First-principles data

* normal spinel magnesium aluminium oxide, -2% uniaxial strain along [001]: DFT (PBEsol) ρ 3.568 g/cc, mean nearest-neighbour (NN) spacing 1.911 Å, shortest center-to-vertex distance in the O coordination polyhedron 1.906 Å, longest O–X distance (X = first-shell neighbor) 1.941 Å, average lateral strain 0.748 % [observed: unstrained MgAl2O4 (spinel, Fd-3m): density = 3.6 g/cm³ (298 K)]
* cubic Sr4SeO3 (space group #221): DFT (PBE) average volume per atom 21.7 Å³ per atom
* PtRhCu2 (space group I-4m2), on the lattice of PtAgCu2: DFT (PBE) calculated VBM–CBM gap 0.00 eV
* hexagonal zirconium tantalum niobium nitride ZrTaNb2N4 (space group #187): DFT (PBEsol) average volume per atom 10.7 Å³ per atom